Simulation summary

- HT-K$_{2}$LiAlF$_{6}$, (11$\bar{2}$0) facet, terminated by 2 F over K$_{2}$LiAlF$_{2}$, from the bulk band edges: HSE06 hybrid DFT EA 0.14 eV
- MgTi$_{2}$O$_{2}$(PO$_{4}$)$_{2}$ (P2$_{1}$/c, No. 14), Nb substituting for Ti (Nb$_\text{Ti}$): HSE06 hybrid DFT (+/0) defect level above the top of the valence band 3.86 eV, (+/0) defect level below the bottom of the conduction band 1.20 eV
- ZnIn$_{2}$Se$_{2}$S$_{2}$ (P1, No. 1), N substituting for Se (N$_\text{Se}$), site 1a at 0.13 0.64 0.73, in the growth that favours it most: r²SCAN+rVV10 with HSE06 band edges E$_{f}$(q = 0, E$_{F}$ = E$_{VBM}$) 3.12 eV, E$_{f}$(q = -1, E$_{F}$ = E$_{VBM}$) 4.14 eV
- In$_{2}$GeS$_{4}$ (C2/m, No. 12), (100) facet, terminated by half a layer of Ge over S, from the bulk band edges: HSE06 hybrid DFT EA 4.13 eV